{"compound": "amorphous In2O3", "system": "O atom (bonded to 3 In; 3.37 Å from the defect) at an O vacancy (charge 0; the missing O was bonded to 4 In; nearest metals In at 1.7 Å, In at 2.2 Å, In at 2.3 Å, In at 2.6 Å and In at 3.8 Å)", "method": "LAK on r²SCAN geometries", "remark": "such values missed their lab check; a learned potential made the glass; it may ionize in a larger cell; includes a lasting rearrangement of the glass", "NQCC C_Q for ¹⁷O [MHz]": 3.91}
{"compound": "alpha-bismuth triselenide", "system": "iron-on-bismuth substitution (Fe_Bi)", "method": "r²SCAN+rVV10 with HSE06 band edges", "remark": "such peaks were too low in GaN; this method missed its lab check on levels", "peak emission energy Eem for hole capture at charge -1 (if radiative) [eV]": 0.45}
{"compound": "anatase titania", "system": "manganese-on-titanium substitution (Mn_Ti), charge -2, spin 5/2, about D2d symmetry, nucleus: O with 2 Ti at 1.86 to 1.87 Å and 1 Mn at 2.19 Å, 2.19 Å from the atom with the most spin, mean of 2 alike", "method": "HSE06", "remark": "the sign means little, as η is near 1", "¹⁷O quadrupole coupling constant [MHz]": 1.17, "quadrupole asymmetry parameter": 0.95}
{"compound": "an intermediate of the gas-phase reaction Mo(N(CH3)2)4 + cyclo[NHSiH2NHSiH2] → Mo(NHSiH2NHSiH2N(CH3)2)(N(CH3)2)3", "system": "singlet, with both the old and the new bonds; second reactant: a molecular model of a silazane ring of two Si; surface modeled: silicon nitride", "method": "ωB97X-D3(BJ)", "remark": "a structure keeps a stray imaginary mode", "entropy minus the summed entropies of the isolated reactants, all at 1 bar and 298 K [J/(mol K)]": -212.0}
{"compound": "monoclinic gallia", "system": "hafnium–vacancy defect pair (Hf_Ga–V_Ga), at Ga sites with 4 O neighbors (average 1.84 Å) and 4 O neighbors (average 1.84 Å), spin moment 2 μB in the 0 charge state and 1 μB in the -1 charge state", "method": "DD-r²SCAN", "remark": "it has rearranged away from the named sites; one charge is never the lowest (negative U); the host also self-traps holes; such values missed their lab check", "vertical PL energy, valence band hole captured by the defect at q = -1 [eV]": 1.37, "vertical photoionisation energy for hole release from charge state 0 [eV]": 4.14}
{"compound": "aqueous cleavage of the Sn-O bond of Sn(OH)3-OIn(OH)2(H2O) (a cluster model of an oxide of In, Ga, Zn or Sn, such as IGZO or ITO) by F⁻", "system": "pathway with the entering group first bound to the metal, at 1 M etchant with 3 more explicit waters", "method": "ωB97M-V/SMD//B3LYP-D4", "remark": "this method missed its lab check; the metal has fewer neighbors than in many solids, so may react far more easily than its film; the metal may hold too few waters; ωB97M-V's barriers on metals are below measured ones; forms with a further bridge, which can be much lower, were left out", "free energy of activation ΔG_act (25 °C, max. rise from reactants or any prior minimum) [kJ/mol]": 57.1, "log10 of the Eyring rate constant per bond (s⁻¹) at 25 °C and 1 M etchant": 2.8}
{"compound": "the gas-phase abstraction Ru(chd)(CO)3 + O → Ru(cyclo[CH2CHCHCHCHCH])(CO)3 + OH", "system": "chd: 1,3-cyclohexadiene", "method": "ωB97M-V//ωB97X-D3(BJ)", "remark": "this method missed its lab check on transition metals' reaction enthalpies", "H(products) − H(reactants) at 298 K [kJ/mol]": -64.7, "molar Gibbs energy change on reaction at 100 °C and a pressure of 1 bar [kJ/mol]": -81.2, "molar Gibbs energy change on reaction at 200 °C and a pressure of 1 bar [kJ/mol]": -85.7, "molar Gibbs energy change on reaction at 300 °C and a pressure of 1 bar [kJ/mol]": -90.3, "molar Gibbs energy change on reaction at 400 °C and a pressure of 1 bar [kJ/mol]": -94.9}
{"compound": "otherwise H-terminated Ge(110)", "system": "reaction InCl3(g) → InCl2* + Cl* (dissociative adsorption) at two bonded surface atoms (bare Ge and bare Ge), in-plane supercell area 1.36 nm²", "method": "r²SCAN+rVV10", "remark": "not checked against measurements", "precursor-state adsorption energy before reaction (negative = bound) [eV]": -1.22, "E(product) − E(separated reactants) [eV]": -2.33}
{"compound": "Ru", "space_group": "P63/mmc", "system": "in shear on (0001) along [2-1-10], other stresses relaxed", "method": "r²SCAN", "remark": "past the first instability in r2SCAN", "stored elastic energy under 10.5% shear deformation [meV per atom]": 84.6, "stored elastic energy under 14% shear deformation [meV per atom]": 139.0, "stored elastic energy under 15.9% shear deformation [meV per atom]": 169.9, "stored elastic energy under 17.5% shear deformation [meV per atom]": 196.6, "stored elastic energy under 18.4% shear deformation [meV per atom]": 210.8, "stored elastic energy under 19.2% shear deformation [meV per atom]": 224.7}
{"compound": "hexagonal V2AlC (vanadium aluminum carbide)", "space_group": "P63/mmc", "system": "Ir_i migration", "method": "RPBE on r²SCAN geometries", "remark": "not checked against measurements", "migration barrier within the (001) plane [eV]": 0.15, "upper bound on the migration barrier for three-dimensional diffusion [eV]": 5.76, "solution energy at the highest saddle point, relative to bulk Ir [eV]": 2.32}
{"compound": "T-phase (P42/nmc) ZrO2 (101) film with 6 layers of metal ions and vacuum on both sides", "system": "bare surfaces, dopants in the second cation plane, 1 La_Zr and 1 F_O per 45 Å² cell, indexing cell 3.6 × 3.6 × 5.2 Å", "method": "LDA on r²SCAN+rVV10 geometries", "remark": "not checked against measurements", "solution energy of La taking up hexagonal La2O3 and HF and giving off monoclinic ZrO2 and H2O [eV per La]": -1.289, "dopant-induced shift in the vacuum-level step ΔE_vac (dopant side minus far side) [eV]": 0.26}
{"compound": "SiI2 adsorbed on the Si-terminated HfSi(210) surface (b < c < a)", "method": "optB88-vdW//rev-vdW-DF2", "remark": "the same calculation in rev-vdW-DF2 missed its lab check", "adsorption energy E_ads (negative = bound) [eV]": -3.18, "formation energy taking HI(g), SiH4(g) and H2(g) as reference states [eV]": -3.30}
{"compound": "Janus monolayer Pb2STe of SnS type with Pb–S in the top sublayer and Pb–Te in the bottom sublayer", "system": "fixed-cell uniform switching path, s the path length in the coordinates of every atom", "method": "r²SCAN+rVV10", "remark": "not checked against measurements", "polar metal displacement u_armchair at s = 0.82 Å [angstrom]": -0.19, "polar metal displacement u_armchair at s = 0.92 Å [angstrom]": -0.25, "polar metal displacement u_armchair at s = 1.05 Å [angstrom]": -0.28}
{"compound": "a-In-Zn-O (cation ratio In:Zn = 2:1)", "system": "In atom (bonded to 6 O at 2.07 to 2.57 Å), quenched sample no. 4, free of defects", "method": "r²SCAN with semicore states", "remark": "such values missed their lab check, which had only other elements; a learned potential made the glass; the sign means little, as η is near 1", "¹¹⁵In quadrupole coupling C_Q (eQV_zz/h) [MHz]": 184}
{"compound": "hydroxylated monoclinic HfO2(-111), with 2.3 terminal OH, 2.3 bridging OH and 2.3 H2O per nm²", "system": "C atom (bonded to 2 O and C) of intact adsorbed acetic acid, coverage 0.76 per nm²", "method": "HSE06 ΔSCF on r²SCAN+rVV10 geometries", "remark": "its lab check passed, but had no case like this; at best metastable, as a reacted form is lower; less sure, as electrons probably drifted into a level that the hole pulls down", "binding energy Eb of the carbon 1s level with respect to the vacuum level of the surface without adsorbates (calibrated to one measured line) [eV]": 294.53}
{"compound": "amorphous In-Ga-Zn oxide (In:Ga:Zn = 3:2:1)", "system": "O atom (bonded to 2 In and 2 Ga; 2.61 Å from the defect) at interstitial H (charge -1; as H on metal; nearest metals In at 1.8 Å, Ga at 2.5 Å, Zn at 2.7 Å, In at 3.0 Å and Ga at 3.1 Å)", "method": "r²SCAN", "remark": "such values missed their lab check; a learned potential made the glass; usually not the lowest form at this charge; the sign means little, as η is near 1", "NQCC C_Q for ¹⁷O [MHz]": 2.62, "η (EFG)": 0.94}
{"compound": "BaZrO3 perovskite (1 Ga replacing Zr, 1 H interstitial, 8-f.u. cell)", "system": "most stable of the arrangements considered, mechanically free, symmetry Pm", "method": "DD-PBE0 on r²SCAN+rVV10 geometries", "remark": "not checked against measurements; its symmetry isn't settled", "calculated energy gap [eV]": 5.05}
{"compound": "Sr-doped antipolar orthorhombic Pbca Hf0.5Zr0.5O2 with 3.12% Sr on the cation sites and 1.56% charge-compensating O vacancies on the O sites", "system": "polar-phase (001) in-plane lattice, ε∥ = +1%, this phase in its lowest-energy epitaxial orientation, single quasirandom Zr16Hf15SrO63 supercell", "method": "HSE06 on r²SCAN+rVV10 geometries", "remark": "not checked against measurements", "calculated energy gap (counting any defect levels) [eV]": 5.59}
{"compound": "cyclic CCHCHCHCHCH adsorbed on the Rh(100) surface", "method": "rev-vdW-DF2", "closest C(ads)–Rh(surf) contact [angstrom]": 1.95, "max. C-C bond length (adsorbate) [angstrom]": 1.47}
{"compound": "amorphous In-Ga-Zn oxide (In:Ga:Zn = 2:1:2)", "system": "O atom (bonded to 1 In and 2 Zn; 3.78 Å from the defect) at an O vacancy holding one H (charge -1; as H on metal; the missing O was bonded to 1 In, 1 Ga and 1 Zn; nearest metals Ga at 1.8 Å, Zn at 1.9 Å, Zn at 2.5 Å, In at 2.7 Å and Ga at 3.6 Å)", "method": "r²SCAN", "remark": "such values missed their lab check; a learned potential made the glass; it may ionize in a larger cell; metals trap two of the electrons, and in HSE06 such forms are almost never as stable as charge +1", "NQCC C_Q for ¹⁷O [MHz]": 5.47, "η (EFG)": 0.42}
{"compound": "O interstitial at the asymmetric Σ75 (3 -4 0)/(2 -11 10) grain boundary in fcc Ir (misorientation 52.2°)", "system": "site at rank 2 of 132 in descending stability according to a machine-learned interatomic potential, solute atoms per area 0.9 nm⁻²", "method": "PBEsol + spin-orbit coupling + Landauer transport", "remark": "the same calculation in r2SCAN missed its lab check on pure metals' clean boundaries", "change in specific resistance relative to the clean grain boundary [fΩ m²]": 0.009, "specific resistance [fΩ m²]": 0.620, "mean probability of electron backscattering into the (3 -4 0) grain for incidence from that grain [%]": 54.8, "mean probability of electron backscattering into the (2 -11 10) grain for incidence from that grain [%]": 54.3, "conductance per area from the Landauer formula [×10¹⁵ S/m²]": 0.8792}
{"compound": "Zn2SnO4 (P4122) with substitutional Cl_O on 1.56% of O sites, 7.7×10²⁰ /cm³", "system": "periodic array of neutral dopants, site beside 3 Zn and 1 Sn, at the undoped r2SCAN lattice, no spin-orbit coupling", "method": "r²SCAN", "remark": "not checked against measurements", "Fermi level position above the conduction band edge of the undoped host in the rigid-band approximation (RBA) at the same electron count [eV]": 0.966, "density of states at the Fermi energy for a rigid-band model of the pristine host with equal electron density [per eV per cm³]": 1.5e+21}
{"compound": "gas-phase dissociation Hf(OMe)4(SMe2) → Hf(OMe)4 + Me2S", "method": "PBE0-D3(BJ)//ωB97X-D3(BJ)", "remark": "not checked against measurements", "D_0 [eV]": 0.40}
{"compound": "MoSi2 deposition via MoCl4(g) + 3 SiH3CH3(g) → MoSi2(s) + SiCl4(g) + 3 H2(g) + 3 CH4(g)", "method": "ωB97M(2) with measured sublimation enthalpies and rev-vdW-DF2's formation energy of the solid", "remark": "the same calculation in ωB97M-V missed its lab check", "enthalpy of reaction at 298 K [eV]": -5.86}
{"compound": "protolytic elimination of HBr from Ti(CH3O)Br3 + CH3OH to form Ti(CH3O)2Br2 in the gas phase", "method": "ωB97M-V//ωB97X-D3(BJ)", "remark": "this method missed its lab check on transition metals' reaction enthalpies", "H(products) − H(reactants) at 298 K [kJ/mol]": -5.7, "molar Gibbs energy change on reaction at 100 °C and a pressure of 1 bar [kJ/mol]": -4.5, "molar Gibbs energy change on reaction at 200 °C and a pressure of 1 bar [kJ/mol]": -3.8, "molar Gibbs energy change on reaction at 300 °C and a pressure of 1 bar [kJ/mol]": -3.1, "molar Gibbs energy change on reaction at 400 °C and a pressure of 1 bar [kJ/mol]": -2.4}
{"compound": "N_O near the a-Al2O3/a-In3GaZn2O8 interface", "system": "interface 1, depth 0.2 Å into a-Al2O3, 3 aluminum neighbors", "method": "HISS", "remark": "one site in one model; the same calculation in HSE06 missed its lab check", "thermodynamic transition level ε(+1/-1) relative to the valence band maximum of amorphous In3GaZn2O8 [eV]": 2.01}
{"compound": "the reaction N2H4* → NH2NH* + H* on Mo(110) precovered with 1.1 C6H6 per nm²", "system": "1.75 nm² cell", "method": "optB88-vdW//rev-vdW-DF2", "remark": "the same calculation in rev-vdW-DF2 missed its lab check on clean surfaces' barriers; the clean surface's cell may differ in width", "transition-state energy relative to that on the clean surface, both referenced to the gas phase [eV]": 0.10}
{"compound": "cubic W (tungsten)", "space_group": "Pm-3n", "system": "Be dissolved", "method": "RPBE on r²SCAN geometries", "remark": "the same calculation in r2SCAN missed its lab check on differences between solutes", "equilibrium activation enthalpy of vacancy-assisted diffusion, with its most stable site as the zero of energy [eV]": 5.81}
{"compound": "interstitial hydrogen near the interface between Si3N4 and Si(001)", "system": "0.4 Å from interface 1 in a-Si3N4, bonded to 1 N for q = +1 and to 1 Si for q = -1", "method": "HSE06", "remark": "one site in one model; a metastable level; its rebonding leaves an atom further out short of a bond; this method missed its lab check; includes rebonding", "vertical charge transition level above the Si VBM (charge 0 → -1) [eV]": 1.31, "energy gained by relaxing the defect in charge state -1 from the geometry of charge state 0 [eV]": 0.97, "mass-weighted displacement ΔQ between charge states 0 and -1 [amu^½ Å]": 6.9}
{"compound": "atomic I adsorbed on Al-terminated θ-CuAl2(001) precovered with 15.7 Al per nm²", "system": "slab cell with a surface area of 1.46 nm²", "method": "RPBE//rev-vdW-DF2", "remark": "the same calculation in rev-vdW-DF2 missed its lab check on clean surfaces", "adsorption energy E_ads (negative = bound) [eV]": -2.41, "coverage-induced change in adsorption energy from the clean surface (positive if weaker) [eV]": -0.02}
{"compound": "α-aluminium oxide", "system": "molybdenum at an interstitial site (Mo_i), net spin moment: 2 μB for charge +2, 1 μB for charge +1", "method": "DD-r²SCAN", "remark": "from an extrapolated curve; such barriers missed their lab check, and real ones can be far lower", "classical electron-capture energy barrier from the crossing of the configuration-coordinate curves, initial charge +2 [eV]": 1.54}
{"compound": "ferroelectric LN", "space_group": "R3c", "system": "potassium at an interstitial site (K_i)", "method": "HSE06", "remark": "a lower state may be missing; the guest may have taken a host atom's site; this method missed its lab check on levels", "photoluminescence linewidth at 300 K for recombination of a valence-band hole with the defect in charge state 0 [eV]": 0.42}